DFT results

Q: What does r²SCAN shifted to the HSE06 gap give for strontium metasilicate (SrSiO₃) (space group R-3c)?
A: The threshold energy for direct absorption of 1 per micrometer is 7.00 eV, the calculated absorption onset relative to the band gap is 0.81 eV, the threshold energy for direct absorption of 10 per micrometer is 7.69 eV, the direct contribution to the absorption coefficient at 589 nm is 0.00 per μm and the maximum theoretical PV efficiency for a 0.5-micrometer-thick absorber (direct absorption only) is 0.0 %.

Task: estimate the r²SCAN shifted to the HSE06 gap result for zinc cadmium selenocyanate (CdZn(SeCN)₄) (space group I-4).
Answer: threshold energy for direct absorption of 1 per micrometer 4.48 eV, calculated absorption onset relative to the band gap 0.29 eV, threshold energy for direct absorption of 10 per micrometer 4.59 eV, direct contribution to the absorption coefficient at 589 nm 0.00 per μm and maximum theoretical PV efficiency for a 0.5-micrometer-thick absorber (direct absorption only) 0.0 %

Task: estimate the r²SCAN shifted to the HSE06 gap result for Na5H7S4O18 (space group P-1).
Answer: threshold energy for direct absorption of 1 per micrometer 8.62 eV, calculated absorption onset relative to the band gap 1.23 eV, threshold energy for direct absorption of 10 per micrometer 9.51 eV, direct contribution to the absorption coefficient at 589 nm 0.00 per μm and maximum theoretical PV efficiency for a 0.5-micrometer-thick absorber (direct absorption only) 0.0 %

Task: estimate the r²SCAN+U+rVV10 shifted to the HSE06 gap result for CoSb₂O₃Br₂ (space group P-1).
Answer: threshold energy for direct absorption of 1 per micrometer 3.72 eV, calculated absorption onset relative to the band gap 0.23 eV, threshold energy for direct absorption of 10 per micrometer 3.95 eV, direct contribution to the absorption coefficient at 589 nm 0.00 per μm and maximum theoretical PV efficiency for a 0.5-micrometer-thick absorber (direct absorption only) 0.6 %

Task: estimate the r²SCAN shifted to the HSE06 gap result for SrSbO2F (space group P21/m).
Answer: threshold energy for direct absorption of 1 per micrometer 4.89 eV, calculated absorption onset relative to the band gap 0.92 eV, threshold energy for direct absorption of 10 per micrometer 4.94 eV, direct contribution to the absorption coefficient at 589 nm 0.00 per μm and maximum theoretical PV efficiency for a 0.5-micrometer-thick absorber (direct absorption only) 0.0 %

Task: estimate the r²SCAN+rVV10 shifted to the HSE06 gap result for C₁₀H₄Cl₅NO₂S (space group P-1).
Answer: threshold energy for direct absorption of 1 per micrometer 3.24 eV, calculated absorption onset relative to the band gap 0.08 eV, threshold energy for direct absorption of 10 per micrometer 3.44 eV, direct contribution to the absorption coefficient at 589 nm 0.00 per μm and maximum theoretical PV efficiency for a 0.5-micrometer-thick absorber (direct absorption only) 2.4 %

Task: estimate the r²SCAN+U shifted to the HSE06 gap result for K2NaFeO3 (space group Cmme).
Answer: threshold energy for direct absorption of 1 per micrometer 4.24 eV, calculated absorption onset relative to the band gap 0.26 eV, threshold energy for direct absorption of 10 per micrometer 4.51 eV, direct contribution to the absorption coefficient at 589 nm 0.00 per μm and maximum theoretical PV efficiency for a 0.5-micrometer-thick absorber (direct absorption only) 0.0 %

Q: What does r²SCAN+rVV10 shifted to the HSE06 gap give for C₈H₈Cl₂CuNO₂ (space group P-1)?
A: The threshold energy for direct absorption of 1 per micrometer is 3.00 eV, the calculated absorption onset relative to the band gap is 0.26 eV, the threshold energy for direct absorption of 10 per micrometer is 3.18 eV, the direct contribution to the absorption coefficient at 589 nm is 0.00 per μm and the maximum theoretical PV efficiency for a 0.5-micrometer-thick absorber (direct absorption only) is 5.9 %.

Task: estimate the r²SCAN+U shifted to the HSE06 gap result for CsMo₄O₄(P₃O₁₀)(P₂O₇)₂ (space group P-1).
Answer: threshold energy for direct absorption of 1 per micrometer 3.35 eV, calculated absorption onset relative to the band gap 0.13 eV, threshold energy for direct absorption of 10 per micrometer 4.90 eV, direct contribution to the absorption coefficient at 589 nm 0.00 per μm and maximum theoretical PV efficiency for a 0.5-micrometer-thick absorber (direct absorption only) 1.5 %

Q: What does r²SCAN+rVV10 shifted to the HSE06 gap give for Na₂Cu(C₅O₅)₂·6H₂O (space group P-1)?
A: The threshold energy for direct absorption of 1 per micrometer is 2.82 eV, the calculated absorption onset relative to the band gap is 0.18 eV, the threshold energy for direct absorption of 10 per micrometer is 3.45 eV, the direct contribution to the absorption coefficient at 589 nm is 0.00 per μm and the maximum theoretical PV efficiency for a 0.5-micrometer-thick absorber (direct absorption only) is 5.0 %.

Task: estimate the r²SCAN+rVV10 shifted to the HSE06 gap result for C₁₅H₁₄Br₂N₂O₃ (space group P-1).
Answer: threshold energy for direct absorption of 1 per micrometer 3.32 eV, calculated absorption onset relative to the band gap 0.04 eV, threshold energy for direct absorption of 10 per micrometer 3.37 eV, direct contribution to the absorption coefficient at 589 nm 0.00 per μm and maximum theoretical PV efficiency for a 0.5-micrometer-thick absorber (direct absorption only) 2.1 %

Q: What does r²SCAN shifted to the HSE06 gap give for Ba₂Nb₂TeO₁₀ (space group Pbca)?
A: The threshold energy for direct absorption of 1 per micrometer is 5.07 eV, the calculated absorption onset relative to the band gap is 0.12 eV, the threshold energy for direct absorption of 10 per micrometer is 5.37 eV, the direct contribution to the absorption coefficient at 589 nm is 0.00 per μm and the maximum theoretical PV efficiency for a 0.5-micrometer-thick absorber (direct absorption only) is 0.0 %.

Q: What does r²SCAN shifted to the HSE06 gap give for lithium rubidium sulfate (RbLiSO₄) (space group P2₁/c)?
A: The threshold energy for direct absorption of 1 per micrometer is 8.49 eV, the calculated absorption onset relative to the band gap is 1.28 eV, the threshold energy for direct absorption of 10 per micrometer is 9.25 eV, the direct contribution to the absorption coefficient at 589 nm is 0.00 per μm and the maximum theoretical PV efficiency for a 0.5-micrometer-thick absorber (direct absorption only) is 0.0 %.

Q: What does r²SCAN shifted to the HSE06 gap give for Cs2KHfOF5 (space group I4mm)?
A: The threshold energy for direct absorption of 1 per micrometer is 6.80 eV, the calculated absorption onset relative to the band gap is 0.42 eV, the threshold energy for direct absorption of 10 per micrometer is 7.79 eV, the direct contribution to the absorption coefficient at 589 nm is 0.00 per μm and the maximum theoretical PV efficiency for a 0.5-micrometer-thick absorber (direct absorption only) is 0.0 %.

Q: What does r²SCAN shifted to the HSE06 gap give for Y(SeO3)F (space group P21/m)?
A: The threshold energy for direct absorption of 1 per micrometer is 5.60 eV, the calculated absorption onset relative to the band gap is 0.11 eV, the threshold energy for direct absorption of 10 per micrometer is 6.26 eV, the direct contribution to the absorption coefficient at 589 nm is 0.00 per μm and the maximum theoretical PV efficiency for a 0.5-micrometer-thick absorber (direct absorption only) is 0.0 %.

Q: What does r²SCAN shifted to the HSE06 gap give for ZnB4O7 (space group Cmcm)?
A: The threshold energy for direct absorption of 1 per micrometer is 8.43 eV, the calculated absorption onset relative to the band gap is 0.69 eV, the threshold energy for direct absorption of 10 per micrometer is 8.91 eV, the direct contribution to the absorption coefficient at 589 nm is 0.00 per μm and the maximum theoretical PV efficiency for a 0.5-micrometer-thick absorber (direct absorption only) is 0.0 %.